DFT results

[DFT (r2SCAN)] Ba2Zn5In [Cmcm]: electrons per atom (filled shells, Ba 5p) = 6.0, band centre from the Fermi level (filled shells, Ba 5p) = -13.67 eV, electrons per atom (filled shells, Zn 3d) = 10, band centre from the Fermi level (filled shells, Zn 3d) = -7.34 eV, electrons per atom (filled shells, In 5s) = 1.7, band centre from the Fermi level (filled shells, In 5s) = -5.25 eV
[DFT (r2SCAN)] Sc4Nb2Sn3C3 [C2/c]: electrons per atom (filled shells, Sn 5p) = 2.8, band centre from the Fermi level (filled shells, Sn 5p) = -2.91 eV, electrons per atom (filled shells, C 2p) = 3.3, band centre from the Fermi level (filled shells, C 2p) = -3.18 eV
[r2SCAN+rVV10] Bi3PS3 [P21/m]: electrons per atom (filled shells, Bi 6s) = 1.9, band centre from the valence band top (filled shells, Bi 6s) = -10.37 eV, electrons per atom (filled shells, Bi 6p) = 2.3, electrons per atom (filled shells, P 3p) = 3.8, band centre from the valence band top (filled shells, P 3p) = -2.44 eV, electrons per atom (filled shells, S 3p) = 4.6
[r2SCAN+rVV10] Cs2Li2SnBr6 [C2/m]: electrons per atom (filled shells, Cs 5p) = 6.0, band centre from the valence band top (filled shells, Cs 5p) = -7.64 eV, electrons per atom (filled shells, Sn 5s) = 2.0, band centre from the valence band top (filled shells, Sn 5s) = -4.84 eV, electrons per atom (filled shells, Sn 5p) = 1.4, electrons per atom (filled shells, Br 4p) = 5.6
[DFT (r2SCAN)] La3Zn2Al4 [C2/m]: electrons per atom (filled shells, La 5d) = 2.3, band centre from the Fermi level (filled shells, La 5d) = -1.76 eV, electrons per atom (filled shells, La 4f) = 0.1, band centre from the Fermi level (filled shells, La 4f) = -1.25 eV, electrons per atom (filled shells, Zn 3d) = 9.9, band centre from the Fermi level (filled shells, Zn 3d) = -7.19 eV
[r2SCAN+U] Cu3ZnCr4O12 [Im-3]: electrons per atom (filled shells, Cu 3d) = 9.1, band centre from the Fermi level (filled shells, Cu 3d) = -4.15 eV, electrons per atom (filled shells, Zn 3d) = 10, band centre from the Fermi level (filled shells, Zn 3d) = -6.37 eV, electrons per atom (filled shells, Cr 3d) = 4.0, band centre from the Fermi level (filled shells, Cr 3d) = -2.82 eV
[DFT (r2SCAN)] La2RhCu [Amm2]: electrons per atom (filled shells, La 5d) = 2.2, band centre from the Fermi level (filled shells, La 5d) = -2.06 eV, electrons per atom (filled shells, La 4f) = 0.2, band centre from the Fermi level (filled shells, La 4f) = -1.86 eV, electrons per atom (filled shells, Rh 4d) = 8.4, band centre from the Fermi level (filled shells, Rh 4d) = -2.33 eV
[DFT (r2SCAN)] Pd2Pt2Sn [C2/m]: electrons per atom (filled shells, Pd 4d) = 9.3, band centre from the Fermi level (filled shells, Pd 4d) = -2.88 eV, electrons per atom (filled shells, Pt 5d) = 9.1, band centre from the Fermi level (filled shells, Pt 5d) = -3.12 eV, electrons per atom (filled shells, Sn 5s) = 1.3, band centre from the Fermi level (filled shells, Sn 5s) = -8.67 eV
[r2SCAN+rVV10] La4AuSe2S [P2/m]: electrons per atom (filled shells, Se 4p) = 4.4, band centre from the Fermi level (filled shells, Se 4p) = -4.12 eV, electrons per atom (filled shells, S 3p) = 4.5, band centre from the Fermi level (filled shells, S 3p) = -4.35 eV
[DFT (r2SCAN)] La3AgAu2 [P4/mmm]: electrons per atom (filled shells, La 5d) = 2.2, band centre from the Fermi level (filled shells, La 5d) = -2.18 eV, electrons per atom (filled shells, La 4f) = 0.2, band centre from the Fermi level (filled shells, La 4f) = -1.88 eV, electrons per atom (filled shells, Ag 4d) = 9.7, band centre from the Fermi level (filled shells, Ag 4d) = -5.03 eV
[r2SCAN+U] Pu2O3 (plutonium sesquioxide) [P-3m1]: electrons per atom (filled shells, Pu 6d) = 1.2, band centre from the valence band top (filled shells, Pu 6d) = -4.59 eV, electrons per atom (filled shells, Pu 5f) = 5.2, band centre from the valence band top (filled shells, Pu 5f) = -0.78 eV, electrons per atom (filled shells, O 2p) = 4.7, band centre from the valence band top (filled shells, O 2p) = -4.08 eV
[DFT (r2SCAN)] Zr4Se5S [C2/m]: electrons per atom (filled shells, Zr 4d) = 3.0, band centre from the Fermi level (filled shells, Zr 4d) = -3.47 eV, electrons per atom (filled shells, Se 4p) = 4.5, band centre from the Fermi level (filled shells, Se 4p) = -3.39 eV, electrons per atom (filled shells, S 3p) = 4.4, band centre from the Fermi level (filled shells, S 3p) = -6.51 eV